compound, symmetry, method, remark, formation energy from the elements [eV/atom]
Pd8Zn2Sb, C2/m, vdW-DF-cx, doubtful: it includes the strain energy of another functional's geometry, -0.36
MoWNi4Si6, Pm, r2SCAN, -, -0.41
Sr2CdBi2, Cmc2_1, HSE06, -, -0.84
HfZrTi2O8, I-4, PBEsol, -, -3.38
Hf2Ni2BiSb, C2/m, N12, doubtful: it includes the strain energy of another functional's geometry, -0.45
CaIr2B2, Fddd, PBEsol, -, -0.66
Ba3Au4In2, C2/m, TM, doubtful: it includes the strain energy of another functional's geometry, -0.52
Zr4Ti4CuAg3, I4mm, PET-OMat-S (machine-learned potential), -, -0.06
Sr3PbTe4, P4/mmm, PBEsol, -, -1.39
Mg2Hg4S2TeSe3, Cm, PBEsol, -, -0.54
Al3InO6, Cm, PBEsol+D3, doubtful: it includes the strain energy of another functional's geometry, -2.68
Bi2S2Te, R-3m, r2SCAN+D3(BJ), -, -0.35